First-principles data

Crystal  Space group  Case  Functional  Remark  Result
cubic Co3NiFe4  Im-3m  -4.5% uniaxial strain parallel to [001]  r²SCAN  -  D(E) averaged from about 0.2 eV below to about 0.2 eV above EF 0.775 states/eV per atom; spin polarization near EF -66.79 %; largest single-site spin moment (m_max) 3.081 Bohr magnetons
B2 VMn  -  -  GGA-PBEsol  -  incompressibility 267 GPa
monoclinic Zr2SnMoSe8  P2/m  -  r²SCAN  doubtful: it includes the strain energy of another functional's geometry  formation energy from the elements -0.95 eV atom⁻¹
orthorhombic SrPbSiGeO6  Pmmm  -  HSE06+D3(BJ)  -  calculated smallest direct gap 2.808 eV
SbSBr  -  sheet, on the lattice of NiSBr  HSEsol  doubtful: this k-mesh is coarse for a metal  work function Φ 5.67 eV
trigonal HfZrSnS6  P3m1  -  PBE+D3(BJ)  -  formation energy from the elements -1.30 eV atom⁻¹
thortveitite-type In2Ge2O7  C2/m  -2% uniaxial strain along [010]  GGA-PBEsol  -  elastic strain energy 1.570 meV/atom; uniaxial stress (+ tensile, − compressive) -1.739 GPa
trigonal ZnSiN2  P3m1  -  DFT-LDA  -  calculated VBM–CBM gap 0.94 eV